Simulation summary

compound & symmetry & method & remark & ΔHf [eV/atom] \\
\hline
ZrMg₂S₄ & C2/m, #12 & WC & doubtful: it includes the strain energy of another functional's geometry & -1.44 \\